Simulation summary

formula & case & method & remark & result \\
\hline
amorphous In-Ga oxide (In:Ga = 3:1) & O atom (bonded to 1 In and 2 Ga; 2.64 Å from the defect) at interstitial H (charge -1; as H on metal; nearest metals In at 1.8 Å, Ga at 2.1 Å, In at 2.7 Å, In at 2.9 Å and In at 3.3 Å) & r2SCAN & not checked against measurements; a learned potential made the glass; usually not the lowest form at this charge; without the cell's charged background, about 0.2 eV higher per unit of positive charge; with the core hole its sign may differ & initial-state O 1s binding-energy shift (relative to its element's mean in the defect-free film) 0.19 eV; initial-state O 1s binding-energy shift (relative to the same atom without the defect) 0.13 eV \\
wurtzite GaN with Ca on 16.7% of the cation sites and Hf on 16.7% of the cation sites & (0001) film at +2% biaxial strain, one quasi-random Ga32Ca8Hf8N48 cell, lowest unconstrained path found for polarization reversal in 48 formula units & HSE06 on r2SCAN+rVV10 geometries & not checked against measurements & switching barrier 58.3 meV per formula unit \\
bare MgO(100) & surface Mg atom (bonded to 5 O, and to O of the adsorbate; level with the adsorbate-free surface's top heavy atom; one of 2 alike) beside intact adsorbed CoCp(CO)2, coverage 0.71 per nm² & r2SCAN+rVV10 & - & shortest bond length Mg-O 2.10 Å; longest bond length Mg-O 2.12 Å; bond length Mg-O (to the adsorbate) 2.46 Å \\
polar o-ZrO$_{2}$ co-doped on the cation sublattice with Ga (9.38%) and V (9.38%) & stress-free, one quasi-random Zr26Ga3V3O64 cell & PBEsol & not checked against measurements; the polar phase is strongly distorted & calculated band gap (counting any defect levels) 2.00 eV \\